Task: estimate the r2SCAN+rVV10 result for triclinic Pr6CoBr10 [P-1].
Answer: density ρ 4.92 g cm⁻³ and E_compound − E_competing phases 0 meV per atom

Task: estimate the r2SCAN meta-GGA result for tetragonal Ta3Mo3C [P4/nmm] (no spin).
Answer: density ρ 13.35 g cm⁻³, cohesive energy (E_coh) 7.24 eV atom⁻¹ and DOS at E_F 0.444 per eV per atom

Q: What does r2SCAN meta-GGA give for hexagonal CoS [P6_3mc]?
A: The density ρ is 4.22 g cm⁻³, the E_compound − E_competing phases is 23 meV per atom and the cohesive energy (E_coh) is 4.33 eV atom⁻¹.
As measured, CoS (P63/mmc) has a cohesive energy of 805 kJ/mol (heats of formation). As measured, CoS (phase not stated) has a density of 5.45 g/cm³ (described as amorphous powder).

Q: What does r2SCAN+rVV10 give for rhombohedral YBi2SbTe6 [R-3m]?
A: The density ρ is 6.73 g cm⁻³, the E_compound − E_competing phases is 19 meV per atom and the cohesive energy (E_coh) is 3.30 eV atom⁻¹.

Task: estimate the r2SCAN meta-GGA result for cubic VNi6Al [Fm-3m].
Answer: density ρ 8.21 g cm⁻³, E_compound − E_competing phases 32 meV per atom, cohesive energy (E_coh) 4.84 eV atom⁻¹ and DOS at E_F 0.39 per eV per atom

Task: estimate the r2SCAN meta-GGA result for orthorhombic Sc2TiSi [Pbcm].
Answer: density ρ 3.44 g cm⁻³, E_compound − E_competing phases 23 meV per atom, cohesive energy (E_coh) 4.88 eV atom⁻¹ and DOS at E_F 0.54 per eV per atom

Q: What does r2SCAN meta-GGA give for Ni3Ga2Ge [Pmma]?
A: The density ρ is 7.76 g cm⁻³, the E_compound − E_competing phases is -5 meV per atom, the cohesive energy (E_coh) is 4.28 eV atom⁻¹ and the DOS at E_F is 0.49 per eV per atom.

Task: estimate the r2SCAN meta-GGA result for HfTaCr4 [F-43m].
Answer: density ρ 11.13 g cm⁻³, cohesive energy (E_coh) 4.65 eV atom⁻¹ and DOS at E_F 0.522 per eV per atom

Task: estimate the HSE06 hybrid DFT result for K18VAs5S24 [P-4].
Answer: density ρ 2.27 g cm⁻³ and E_compound − E_competing phases 15 meV per atom

Q: What does r2SCAN meta-GGA give for ZrMoN2 [P63/mmc]?
A: The density ρ is 8.20 g cm⁻³, the cohesive energy (E_coh) is 6.16 eV atom⁻¹ and the DOS at E_F is 0.263 per eV per atom.

Q: What does r2SCAN meta-GGA give for tetragonal BeGe5Sb2 [P-4m2]?
A: The density ρ is 5.31 g cm⁻³, the E_compound − E_competing phases is 12 meV per atom, the cohesive energy (E_coh) is 3.53 eV atom⁻¹ and the DOS at E_F is 0.00 per eV per atom.

Q: What does r2SCAN+rVV10 give for Y2Se3 [P42/nmc]?
A: The density ρ is 5.47 g cm⁻³ and the cohesive energy (E_coh) is 5.52 eV atom⁻¹.
In experiments on Y2Se3 (Fddd), the density is 5.13 g/cm³.

Task: estimate the r2SCAN meta-GGA result for monoclinic LiLa3HfTiO9 [P2_1/c].
Answer: density ρ 6.83 g cm⁻³, E_compound − E_competing phases 5 meV per atom and cohesive energy (E_coh) 6.91 eV atom⁻¹

Task: estimate the r2SCAN+rVV10 result for Zn2TiTe4 [Pnnm].
Answer: density ρ 5.95 g cm⁻³, E_compound − E_competing phases 96 meV per atom, cohesive energy (E_coh) 3.18 eV atom⁻¹ and DOS at E_F 0.14 per eV per atom

Q: What does DFT (PBEsol) give for cubic Li27Cr4N16 [I-43m]?
A: The density ρ is 2.39 g cm⁻³, the E_compound − E_competing phases is 36 meV per atom and the DOS at E_F is 0.32 per eV per atom.

Q: What does r2SCAN+rVV10 give for orthorhombic CuSc2TeO6 [Pnma]?
A: The density ρ is 4.94 g cm⁻³, the E_compound − E_competing phases is 61 meV per atom and the cohesive energy (E_coh) is 5.64 eV atom⁻¹.